Calculated properties

compound & system & functional & remark & result \\
\hline
M-phase (P21/c) HfO$_2$ (100) film with 6 layers of metal ions and vacuum on both sides & 1 HCl adsorbed on each surface per 27 Å² cell & HSE06 on r2SCAN+rVV10 geometries & not checked against measurements & surface energy σ (mean of both faces, relative to the crystal and free HCl at 0 K) 0.71 J/m2; energy measured from the monoclinic (P21/c) bulk and a reservoir of free HCl at 0 K 202.0 meV per cation; binding energy per adsorbed HCl relative to the pristine film (negative for favorable binding) -1.881 eV \\
a free-standing (110) film of 8 cation layers cut from polar orthorhombic (Pca21) ZrO2 & polar axis c, with 1 NH3 taken up on each face per 37 Å² cell & PBEsol on r2SCAN+rVV10 geometries & not checked against measurements & surface energy σ (mean of both faces, relative to the crystal and free NH3 at 0 K) 0.96 J/m2; energy measured from the monoclinic (P21/c) bulk and a reservoir of free NH$_3$ at 0 K 330.8 meV per cation; relative energy of the parent bulk polymorph, referenced to bulk monoclinic P21/c 52.3 meV per cation; binding energy per adsorbed NH$_3$ relative to the pristine film (negative for favorable binding) -1.313 eV \\
M-phase (P21/c) Hf$_{0.5}$Zr$_{0.5}$O$_2$ (010) film with 6 layers of metal ions and vacuum on both sides & alternately stacked Hf and Zr planes, NH replacing O at a coverage of 2 per 27 Å² cell on each face & LDA on r2SCAN+rVV10 geometries & not checked against measurements & surface energy σ (mean of both faces, relative to the crystal and free NH3 and H2O at 0 K) 2.77 J/m2; energy with respect to the bulk monoclinic (P21/c) phase and isolated NH$_3$ and H$_2$O molecules at 0 K 766.6 meV per cation; ΔE$_{rxn}$ of the bare slab with NH$_3$, evolving H$_2$O, per O exchanged for NH (negative if exothermic) 0.934 eV \\